Computed values

PET-OMat-S (machine-learned potential) gives phosphorus at the sulfur position (P_S) (site 1 of 7) in V2Mo2S7Se (P1, No. 1) (1 in 14) (remark: doubtful: it includes the strain energy of another functional's geometry) an energy of substitution of 1.9 eV. BLYP gives Si substituting for N (site 1 of 3) in InAl5N3P3 (P3m1) (1 in 12) (remark: doubtful: it includes the strain energy of another functional's geometry) an energy of substitution of 3.3 eV. r2SCAN meta-GGA predicts that Au substituting for Pt (site 3 of 4) in Mg2RuPt9 (P4/mmm) (1 in 18) has an energy of substitution of 0.4 eV. r2SCAN meta-GGA predicts that the neutral titanium vacancy (V_Ti) (site 8 of 8) in NiPtTi2Ge2 (Pm, No. 6) (48-atom cell, from the pure elements) has a defect formation energy of 4.8 eV.